## ordered In0.5Ga0.5P [P3m1], under biaxial strain of +4.5% in the (0001) plane, other dimensions fixed
DFT (PBE) results
energy relative to the unstrained cell: 41.95 meV/atom
mean in-plane stress, positive in tension: 5.783 GPa

## Pt3Cu [Pmmm], uniaxial strain ε = +1.2% along [001]
DFT (PBE) results
remark: doubtful
uniaxial stress, positive in tension: 1.996 GPa

## TlInSSe [P4/mmm]
WC results
density of states within about 0.2 eV of the Fermi level: 0.499 states/eV per atom
mean Fermi velocity: 7.263 10⁵ m/s

## Zn2Ge [Fm-3m]
PET-OMat-S (machine-learned potential) results
volume: 18 Å³/atom

## Cd5HgS2Se4 [P3m1], +0.8% biaxial strain in the (0001) plane
DFT (PBE) results
energy relative to the unstrained cell: 0.880 meV/atom
mean in-plane stress, positive in tension: 0.628 GPa

## Pt2Ag2AlAs [P4mm]
DFT (PBE) results
remark: doubtful: it includes the strain energy of another functional's geometry
formation energy: -0.2 eV/atom

## GeSiN2O [Cm], (001)-plane biaxial strain: +1.5%
BLYP results
theoretical smallest direct gap: 3.150 eV

## Ta2WRu [P4/mmm], uniaxial strain ε = +3% along [110]
r2SCAN meta-GGA results
lowest optical phonon at the zone centre (negative if imaginary): 85.84 cm⁻¹